According to r2SCAN+rVV10, a Cl atom (bonded to 3 Ru of the surface) of reacted SiH2Cl2 (split into ClHSi (on O and Ru), H (on Ru) and Cl (on Ru)) on O(2×2)/Ru(0001) surface with hcp-site O at 1/4 ML coverage (coverage 0.99 per nm²) (remark: other products may be lower) has a shortest Cl(adsorbate)–Ru(surface) bond length of 2.45 angstrom, a d_max(Cl–Ru) to the surface of 2.51 angstrom and a z − z(top heavy atom of the adsorbate-free surface) of 0.8 angstrom.